Simulation summary

A Ni atom occupying a Fe lattice site (Ni_Fe) in lithium niobate-type TiFeO₃ (1 out of 8) was studied in DFT-PBE, where its substitution energy equals 0.60 eV.
The (110) face of galena (lead(II) sulfide) [#225] (film 6.4 angstroms in thickness) was studied in DFT-r2SCAN (remark: doubtful: it includes the strain energy of another functional's geometry), where its surface energy equals 0.67 J/m².
An ultrathin sheet of Bi₂BrCl₅ was studied in HSE06@PBE (remark: doubtful), where its electron affinity equals 3.91 eV.
a Ti₂W₃(100) slab [#12] (film 6.4 angstroms in thickness) was studied in DFT-PBEsol, where its work function equals 4.45 eV.
Within DFT-PBEsol, the (110) surface of Ta2VC3 [I4/mmm] (8.7 Å film) is found to have a work function of 3.83 eV.
Within DFT-PBEsol, cubic Laves phase CaIr₂ is found to have a lattice constant a of 7.487 Å. Experiment gives it a = 7.545 Å (C15).
Within HSE06+D3(BJ), the (11-20) surface of GaAlPSb [P3m1] (6.1 Å film) is found to have an electron affinity of 4.41 eV.
Within PBEsol+D3, a Ge atom occupying a Sn lattice site (Ge_Sn) in Mg₂SnSiN₄ [#82] (1 out of 4) (remark: doubtful: it includes the strain energy of another functional's geometry) is found to have a substitution energy of -0.96 eV.
Ta substituting for Cr in BaSrCr2O6 [Fm-3m] (1 in 8) was studied in DFT-PBEsol, where its lattice constant a equals 7.748 Å, its mean distance from the doped site to its 6 nearest neighbours equals 1.967 Å and its change in volume per atom equals 2.680 %.
A neutral Li vacancy (V_Li) (site 2 of 2) in Li₂TaNbO₆ [#146] (40-site supercell) was studied in SCAN, where its net spin moment of the cell equals 1 μB and its largest spin moment on one atom equals 0.125 μB.
BaPbSr₂Sn₄O₁₂ [#139] was studied in DFT-PBE, where its mean electron mass equals 0.18 electron masses.
Within PET-MAD-S 1.6 (machine-learned potential), GaAl₄As₄Sb [#160] is found to have a shear modulus (Hill average) of 36.43 GPa and a Young's modulus (Hill average) of 91.57 GPa.